DFT results

We ran PBEsol on orthorhombic BaPbZr2O6 in Pmm2 ((001)-plane biaxial strain: -2%) and found that its distance from Ba to its farthest first-shell neighbor is 3.205 Å and its out-of-plane strain normal to (001) is 2.072 %.
We ran r2SCAN on Ba2LaCu3O7 in Pmmm (-1.5% biaxial strain in the (001) plane) and found that its distance from Ba to its farthest first-shell neighbor is 2.964 Å and its out-of-plane strain normal to (001) is 1.273 %.
We ran PBE on Ba2SrTi3O9 in Pmm2 (+1% uniaxial strain along [010]) and found that its distance from Ba to its farthest first-shell neighbor is 2.981 Å and its mean ε_trans is -0.418 %.
We ran PBEsol on monoclinic Ba2Bi2O2Se3 in C2/m (ε_[010] = -1.5%, uniaxial) and found that its distance from Ba to its farthest first-shell neighbor is 2.625 Å and its mean ε_trans is 0.436 %.
When monoclinic BaSnS2 in P21/c (ε_[010] = +2%, uniaxial) is calculated with r2SCAN, the distance from Ba to its farthest first-shell neighbor is 3.245 Å and the mean ε_trans is -0.301 %.
When orthorhombic BaSi in Cmcm ((001)-plane biaxial strain: -1.5%) is calculated with PBEsol, the distance from Ba to its farthest first-shell neighbor is 4.117 Å and the out-of-plane strain normal to (001) is 0.691 %.
When orthorhombic BaTiO3 in Amm2 is calculated with PBE, the distance from Ba to its farthest first-shell neighbor is 3.043 Å.
We ran PBEsol on monoclinic Ba3CdF8 in Pm (ε_[100] = +1.2%, uniaxial) and found that its distance from Ba to its farthest first-shell neighbor is 2.999 Å and its mean ε_trans is -0.316 %.
When orthorhombic BaSrHfTiO6 in Pmmm ((100)-plane biaxial strain: -2%) is calculated with PBEsol, the distance from Ba to its farthest first-shell neighbor is 2.861 Å and the out-of-plane strain normal to (100) is 1.147 %.
We ran PBE on Ba2TiSnO6 in Pmm2 (+2% biaxial strain in the (001) plane) and found that its distance from Ba to its farthest first-shell neighbor is 2.991 Å and its out-of-plane strain normal to (001) is -1.601 %.
We ran PBEsol on orthorhombic BaSrHf2O6 in Cmmm (ε_[100] = -1.5%, uniaxial) and found that its distance from Ba to its farthest first-shell neighbor is 3.131 Å and its mean ε_trans is 0.272 %.